Calculated properties

We ran r2SCAN+rVV10 on Pmmn Cu3Sn(100)/Fm-3m scandium dodecaboride (111) and found that its shortest interfacial contact distance is 2.14 Å. We ran r2SCAN+rVV10 on P-3m1 titanium ditelluride (0001)/Pbam Bi2Al4O9(010) and found that its shortest interfacial contact distance is 3.57 Å and its interface dipole (ID) is 0.05 eV. When Pm-3m ScPt(110) on Pnma GeSe(100) is calculated with r2SCAN+rVV10, the shortest interfacial contact distance is 2.50 Å and the interface dipole (ID) is -0.51 eV. When Pm-3m ZrRu(100)/P42/nmc hafnium oxide (001) is calculated with r2SCAN+rVV10, the shortest interfacial contact distance is 2.08 Å and the interface dipole (ID) is 0.54 eV. When Fd-3m carbon(111)/Pn-3m SiC2N4(111) is calculated with r2SCAN+rVV10, the shortest interfacial contact distance is 1.43 Å. When Pm-3m ThRh3(110)/Pbca palladium disulfide (001) is calculated with r2SCAN+rVV10, the shortest interfacial contact distance is 2.29 Å and the interface dipole (ID) is -0.52 eV. We ran r2SCAN+rVV10 on P6/mmm tantalum diboride (0001)/I41/amd titanium dioxide (112) and found that its shortest interfacial contact distance is 1.98 Å and its interface dipole (ID) is -0.48 eV. When Pm-3m ThRh3(100) on F-43m ScPtSb(100) is calculated with r2SCAN+rVV10, the shortest interfacial contact distance is 2.54 Å and the interface dipole (ID) is 0.76 eV. When Pnma titanium monosilicide (001)/Pnnm ruthenium diarsenide (001) is calculated with r2SCAN+rVV10, the shortest interfacial contact distance is 2.28 Å and the interface dipole (ID) is -0.75 eV. We ran r2SCAN+rVV10 on P63/mmc zirconium(0001)/Pnma lanthanum chromite (110) and found that its shortest interfacial contact distance is 2.08 Å and its interface dipole (ID) is 1.42 eV. We ran r2SCAN+rVV10 on P63/mmc hafnium(0001)/R-3c alumina(0001) and found that its shortest interfacial contact distance is 2.23 Å and its interface dipole (ID) is 1.46 eV. When Fm-3m Co2FeAl(111)/Fm-3m calcium fluoride (111) is calculated with r2SCAN+rVV10, the shortest interfacial contact distance is 1.91 Å and the interface dipole (ID) is 1.83 eV.